First-principles data

Compound, System, Functional, Remark, Bond length averaged over the stretching bonds [Å]
amorphous InGaZnO4 with 6.9 OH per nm², "band of the In-O stretch of OH bonded to Ga and In (mixed with the skeletal bend at OH bonded to Ga and In; skeletal bend at Mo bonded to Cl and four O; one mode per cell) at the reacting site before the step O-H* + O-MoO2Cl* → (O)2MoO2* + HCl (earlier: MoO2Cl2 binds at O-H and loses Cl as HCl), 1.2 nm² cell", GGA-PBEsol, "one small patch, and a learned potential made the glass", 2.173